First-principles data

NbMo7N8 [P3m1] | revPBE | density of states within about 0.4 eV of the Fermi energy 0.444 states/eV per atom
Ti<sub>2</sub>ScHfSi<sub>4</sub> [Pm] | PBEsol | density 5.662 g/cm3 | average nearest-neighbor distance ⟨d<sub>NN</sub>⟩ 2.513 angstrom | a-axis lattice constant 5.124 angstrom | unit cell dimension b 3.651 angstrom | c-axis length 6.765 angstrom | angle β between the conventional lattice vectors a and c 90.31 °